First-principles data

Q: What does PBE0-D3(BJ)//ωB97X-D3(BJ) give for the gas-phase dissociative electron attachment e⁻ + MoCpCl(CO)3 → MoCpCl(CO)2⁻ + CO (remark: not checked against measurements)?
A: The Eth (thermochemical, 0 K) is -0.81 eV.

Q: What does PBE0-D3(BJ)//ωB97X-D3(BJ) give for the loss of O⁻ from S(O)H on gas-phase electron attachment to leave neutral SH (remark: not checked against measurements)?
A: The Eth (thermochemical, 0 K) is 2.88 eV.

Q: What does B2GP-PLYP-D3(BJ)//ωB97X-D3(BJ) give for the gas-phase dissociative electron attachment e⁻ + WF5(NEtMe) → WF4(NEtMe) + F⁻ (remark: not checked against measurements)?
A: The Eth (thermochemical, 0 K) is 1.17 eV.

Q: What does PBE0-D3(BJ)//ωB97X-D3(BJ) give for the electron-induced loss of a singly charged oxygen cation from gas-phase SeO(OH)₂ leaving neutral Se(OH)₂ and 2 free electrons (remark: not checked against measurements)?
A: The Eth (thermochemical, 0 K) is 17.89 eV.